DFT results

At the MACE-MPA-0 (machine-learned potential) level, Rb4AuCl3 (space group Cmmm) shows a G_VRH of 7.90 GPa, a VRH-averaged elastic modulus E of 20.20 GPa, a Poisson's ratio (Voigt–Reuss–Hill average) of 0.278, a longitudinal wave velocity of the polycrystalline aggregate of 2.722 km s⁻¹, an isotropic aggregate V_S of 1.509 km s⁻¹ and a θ_D from elastic constants of 148.1 K.
At the PET-OMat-S (machine-learned potential) level, Cd₂Sn₂P₃Sb (space group C2) shows a G_VRH of 25.15 GPa, a VRH-averaged elastic modulus E of 64.16 GPa, a Poisson's ratio (Voigt–Reuss–Hill average) of 0.276, a longitudinal wave velocity of the polycrystalline aggregate of 4.057 km s⁻¹, an isotropic aggregate V_S of 2.258 km s⁻¹ and a θ_D from elastic constants of 245.1 K.